First-principles data

HSEsol gives D0a AlCu3 an electronic DOS in a window of about ±0.4 eV centered on the Fermi energy of 0.257 states/eV per atom.
r2SCAN+SOC gives Al substituting for Zn in Ni4Cu3Zn (I4/mmm) (1 in 4) an electronic DOS in a window of about ±0.4 eV centered on the Fermi energy of 1.066 states/eV per atom.